Computed values

rev-vdW-DF2 run on MoO2Cl2* + SiI3* → MoO2Cl* + SiClI3* on the Mo/Si-terminated tetragonal MoSi2(110) surface finished: Mo-Cl distance in the transition state (breaking bond) = 3.45 Å, Cl-Si distance in the transition state (forming bond) = 2.59 Å, magnitude of the transition state's imaginary frequency (rigid slab) = 35 cm-1, net Bader charge on the adsorbate in the transition state = -2.13 e, zero-point correction to the forward barrier = -0.02 eV